[a mean-field microkinetic model on RPBE//rev-vdW-DF2 (worse than guessing on published processes)] thermal ALD of Mo on Mo(110) from MoH2(EtCp)2, then H2O, doses: 10 Pa for 2 s then 100 Pa for 10 s, with 5 s purges (remark: this model missed its lab check; the precursor already loosens a ligand as it lands; the model has no sink for the precursor's carbon, so any that stays limits growth; saturation is unsure, as dense layers rebuild the surface; no growth of Mo, with solid Mo2C favoured; that may be false, as this functional puts deposition too far uphill): net Mo deposition per ALD cycle at 100 °C = 0.00 atoms/nm²